Simulation summary

compound & symmetry & system & theory & remark & result & measured \\
\hline
Cu$_{3}$AsSeS$_{3}$ & Cm & - & r2SCAN & - & shear elastic modulus 33 GPa; modulus of elasticity 86 GPa & - \\
La$_{2}$FeAlO$_{6}$ & R-3 & temperature: 300, mass of: Al, mass: 55.9 & Boltzmann equation in r²SCAN+U, with Al's mass set to 55.9 & without scattering by spins & average lattice thermal conductivity at room temperature (BTE, r2SCAN+U) with the atomic mass of one element changed 3.48 W/m·K; maximum directional κ$_{lat}$ at room temperature from the phonon BTE with r²SCAN+U force constants and an artificial mass for one element 3.94 W/m·K; lattice thermal conductivity along the least conductive direction at room temperature (BTE, r2SCAN+U, atomic mass of one element modified) 3.25 W/m·K; ratio of κ$_{ph}$ in the most conductive direction to that in the least conductive at room temperature with one element assigned a different mass (BTE, r2SCAN with Hubbard U) 1.21; mean lattice thermal conductivity κ$_{l}$ at room temperature with all elements monoisotopic and one assigned a different mass (Boltzmann transport, r2SCAN with a Hubbard U) 3.48 W/m·K; lattice thermal conductivity along the a axis at room temperature from the Boltzmann transport equation using r²SCAN+U, with the mass of one element altered 3.25 W/m·K & - \\
YSc$_{4}$O & Cmcm & (110) facet & r2SCAN & - & surface energy 1.2 J/m2 & - \\
thortveitite-type Mg$_{2}$As$_{2}$O$_{7}$ & - & (110) facet & r2SCAN & - & valence band maximum below the vacuum level 8.0 eV & - \\
PbSe$_{3}$ & P2$_{1}$/m & - & AMSET (on r²SCAN's bands) & - & electron mobility in the photodiode 40.0 cm²/(V s); photodiode hole mobility μ$_{h}$ 10.2 cm²/(V s) & - \\
In$_{4}$SbS$_{3}$ & I4/mmm & - & r²SCAN+rVV10 & - & bulk modulus 67 GPa & - \\
cubic NdMgCu4 & F-43m & - & r2SCAN & - & intermediate-to-maximum principal plasma frequency ratio 1; flat-surface absorptance averaged over the solar spectrum 36 %; light transmittance τ$_{v}$ of a layer of thickness 10 nm under daylight illumination 29 %; −ε$_{1}$/ε$_{2}$ at 800 nm 0.431; reflectance at 800 nm 69 %; variation of reflectance R with polarisation at 800 nm 0 points & - \\
ScGaO3 & P63cm & - & perturbation theory (r²SCAN) & - & electronic dielectric constant supplied to AMSET 4.2 & - \\
CdPo & F-43m & - & r2SCAN & - & bulk modulus 35 GPa & - \\
MgHgTe2 & R3m & - & r2SCAN & - & highest principal lattice thermal conductivity (LTC) at room temperature from an r2SCAN phonon BTE calculation 2.01 W/m·K; r2SCAN-BTE orientationally averaged lattice thermal conductivity at room temperature in the isotopically pure limit 1.80 W/m·K; 4ph scattering rate Γ$_{4ph}$ normalised by the total rate for heat-carrying modes at room temperature (BTE with r2SCAN force constants) 31.1 %; κ-weighted median phonon MFP (r2SCAN, BTE, 300 K) 22.6 nm; lattice thermal conductivity along the a axis at room temperature from the Boltzmann transport equation with r2SCAN 2.01 W/m·K; phonon thermal conductivity along b at room temperature from r²SCAN Boltzmann transport calculations 2.01 W/m·K & - \\
CaHfN2 & R-3m & - & r²SCAN with the gap of HSE06, with independent particles & - & thin-film extinction coefficient (k) at λ = 365 nm 0.84; 365 nm refractive index (RI) of the film 2.93 & - \\
breyite (CaSiO$_{3}$) & - & - & r2SCAN & - & bulk modulus 83 GPa & CaSiO3 (perovskite, Pm-3m): bulk modulus = 246 GPa (298 K, extrapolated to zero pressure (unquenchable phase), K0' fixed at 4, XRD compression) \\
BaMgTe$_{2}$ & Pnma & (101) facet & r²SCAN+rVV10 & perhaps lowered by a distortion & surface energy 0.5 J/m2 & - \\
CaFe$_{3}$Si$_{4}$O$_{12}$ & C2 & - & r²SCAN+U with the gap of HSE06, with independent particles & - & thin-film extinction coefficient (k) at λ = 248 nm 0.02; 248 nm refractive index (RI) of the film 1.89 & - \\
ZnTi$_{3}$N$_{2}$ & P6$_{3}$/mmc & - & isotropic Eliashberg theory in r²SCAN & - & superconducting critical temperature T$_{c}$ (isotropic Migdal–Eliashberg, r2SCAN, with any spin–orbit coupling correction) 0.3 K & - \\
MnOs$_{3}$ & P6$_{3}$/mmc & - & r2SCAN & - & maximum atomic magnetic moment μ$_{max}$ 2.69 μB; J$_{s}$ 0.24 T; absolute DOS spin polarization at E$_{F}$ 37 %; ferromagnetic stabilization energy relative to the lowest competing magnetic order 39 meV per magnetic atom & - \\
HfTi$_{5}$C$_{3}$ & C2/m & - & r2SCAN & - & D$_{calc}$ 6.11 g/cm³; formation energy with respect to competing phases 55 meV atom⁻¹; energy of cohesion 6.55 eV atom⁻¹; electronic DOS g(E$_{F}$) 0.60 per eV per atom & - \\
Mg$_{4}$ZnO$_{5}$ & C2/m & - & HSE06 & - & mean atomic volume 9 Å3/atom & - \\
SrMgCrF$_{7}$ & P2$_{1}$/c & temperature: 300 & Boltzmann equation in PET-OMat, on a structure that the potential relaxed and DFT didn't & without scattering by spins & average κ$_{L}$ at room temperature (MLIP, BTE) 0.98 W/m·K; κ$_{ph}$ at room temperature along the most thermally conductive direction, from the BTE using a machine learning potential (MLP) 1.06 W/m·K; lattice thermal conductivity along the least conductive direction at room temperature (BTE, machine-learned potential) 0.85 W/m·K; ratio of largest to smallest principal lattice thermal conductivity at room temperature from the phonon Boltzmann equation with a machine-learnt potential 1.25; average isotopically pure lattice thermal conductivity at room temperature (BTE, machine-learning potential) 0.98 W/m·K; MLIP lattice thermal conductivity in the a direction at room temperature from the phonon BTE 0.86 W/m·K & - \\
KCaV$_{2}$F$_{9}$ & C222$_{1}$ & - & derived from displacements and Berry phases for the dielectric response (r²SCAN+U) & - & average polar-mode frequency ⟨ω⟩ 108 cm^-1 & - \\
BaBi$_{2}$Nb$_{2}$O$_{9}$ & Cmc2$_{1}$ & - & HSE06 & - & maximum IR mode intensity calculated with HSE06 3111 km/mol per formula unit; volume-normalized sum of all IR mode intensities calculated with HSE06 108.18 km/mol per Å³; fraction of the total IR intensity in the strongest line (HSE06) 14 %; HSE06 maximum zone-center phonon frequency without the non-analytical term correction 897 cm^-1 & - \\
Zr$_{3}$Co$_{8}$Cu & R3m & - & r2SCAN & - & mean atomic volume 13 Å3/atom & - \\
LaCuTe$_{2}$ & P3m1 & - & r2SCAN & - & r2SCAN electronic dielectric constant 10.29 & - \\
perovskite CdSnO$_{3}$ & - & - & r²SCAN+rVV10 & - & D$_{calc}$ 7.72 g/cm³; formation energy with respect to competing phases 3 meV atom⁻¹; energy of cohesion 4.38 eV atom⁻¹ & density = 7.615 g/cm³ (perovskite type, X-ray cell volume) \\